First-principles data

A neutral Pt_V center (site 1 of 4) in intermetallic V₁₅Pt (Pm3̄m, No. 221) (32 atoms/cell) was studied in DFT-PBEsol, where its DOS near E_F (about ±0.4 eV) equals 1.198 states/eV per atom.
Within rev-vdW-DF2, PdCuZnAl (P4mm) is found to have a DOS near E_F (about ±0.4 eV) of 0.273 states/eV per atom.
Within r2SCAN+SOC, Cl substituting for Se (site 2 of 2) in La6IrP2Se3 (P-1) (1 in 9) is found to have a DOS near E_F (about ±0.4 eV) of 0.542 states/eV per atom.
Within WC, a Ti_Al center in intermetallic WAl₁₂ (Im3̄, No. 204) (with 8.33% titanium) is found to have a DOS near E_F (about ±0.4 eV) of 0.501 states/eV per atom.
intermetallic Sr₂MgAu₃Al₄ (C222, No. 21) was studied in DFT-HSE06, where its DOS near E_F (about ±0.4 eV) equals 0.418 states/eV per atom.
Within MGGAC, NbVGe₂Sb₂ (P4mm, No. 99) is found to have a DOS near E_F (about ±0.4 eV) of 0.257 states/eV per atom.
Within DFT-HSE06, a neutral V_C center (4-fold site) in SnSi₅C₂Ge₄ (P3m1, No. 156) (36 atoms/cell) is found to have a DOS near E_F (about ±0.4 eV) of 0.205 states/eV per atom.
Within DFT-HSE06, Ga substituting for Si (5-fold site) in Sr2Pt4NiSi3 (P-4m2) (1 in 12) is found to have a DOS near E_F (about ±0.4 eV) of 0.423 states/eV per atom.
A Hg_Al center in zirconium aluminum antimonide (Zr₅AlSb₃) (P6₃/mcm, No. 193) (1/4 substitution) was studied in HISS, where its DOS near E_F (about ±0.4 eV) equals 0.356 states/eV per atom.
A neutral Ga_Y center (14-fold site) in intermetallic Y₄Ag₂InGa (R3̄m, No. 166) (32 atoms/cell) was studied in HSE12s, where its DOS near E_F (about ±0.4 eV) equals 0.506 states/eV per atom.
A neutral Mo_Cu center in intermetallic MoNiCu (P6̄m2, No. 187) (36 atoms/cell) was studied in DFT-PBEsol, where its DOS near E_F (about ±0.4 eV) equals 0.567 states/eV per atom.
Within vdW-DF-cx, Hf substituting for Zr (next to 3 C and 3 N) in Zr2TiCN2 (P3m1) (1 in 8) is found to have a DOS near E_F (about ±0.4 eV) of 0.328 states/eV per atom.